Computed values

[DFT-PBEsol] Mg6S5Se (C2/m, monoclinic), point defect As_Se, sublattice concentration 1/6: net spin moment of the cell = 1 μB, largest spin moment on one atom = 0.364 μB
[DFT-r2SCAN] α-boron oxide, neutral point defect Vac_O (site 2 of 2), calculated in a cell of 45 atoms: mean outward shift of the defect site's first shell of neighbours = -0.291 Å, largest shift of a host atom = 0.347 Å
[DFT-HSE06] HfRb2ClBr5 (I4mm, tetragonal), point defect S_Br (5-fold site), sublattice concentration 1/20: calculated widest gap near the Fermi level = 2.194 eV, calculated gap between filled and empty levels = 2.194 eV, net spin moment of the cell = 1 μB, largest spin moment on one atom = 0.597 μB
[HSE03] NbTi3Zr2N6 (Pmm2, orthorhombic): density of states within about 0.4 eV of the Fermi level = 0.360 states/eV per atom